Calculated properties

FePO4 [Cmcm] was studied in r2SCAN+U, where its volumetric swelling on lithium uptake equals 9.1 %, its mean lithium intercalation potential equals 3.30 V, its average binding energy E<sub>b</sub> of Li in the voids of the host lattice equals 3.30 eV per atom, its lithium atoms accommodated per host formula unit equals 1 and its energy above competing phases after full Li insertion equals -32 meV/atom.

Within r2SCAN+rVV10, rhombohedral La<sub>2</sub>Ni<sub>2</sub>Se [R-3m, #166] is found to have a volume per atom of 22.9 Å³/atom.

Within DFT-r2SCAN, rhombohedral Fe<sub>2</sub>SiO<sub>4</sub> [R3m, #160] is found to have a calculated E<sub>g</sub>^dir of 0.69 eV.

Within DFT-r2SCAN, triclinic Li<sub>2</sub>FeF<sub>4</sub> [P-1, #2] is found to have a calculated density of 3.45 g cm⁻³, an energy relative to the most stable decomposition products of 50 meV/atom and an E<sub>coh</sub> of 4.41 eV per atom.